1. amorphous InGaZnO4 with a low mass density of 5.53 g cm⁻³, Zn atom (bonded to 5 O; 2.48 Å from the defect) at interstitial H (charge -1; as a hydroxyl; nearest metals Ga at 2.4 Å, Zn at 2.5 Å, In at 3.1 Å, Ga at 3.4 Å and Zn at 3.6 Å): r²SCAN (remark: such values missed their lab check; a learned potential made the glass; metals trap two of the electrons, and in HSE06 such forms are almost never as stable as charge +1; includes a lasting rearrangement of the glass) ⁶⁷Zn NMR quadrupolar coupling parameter C_Q -17.2 MHz, quadrupolar asymmetry 0.15